DFT results

RPBE gives Sc3InN4 in Cmmm (remark: doubtful: it includes the strain energy of another functional's geometry) an energy per atom referenced to the C2/m-ordered phase with 42% unlike pairs of 2.770 meV/atom.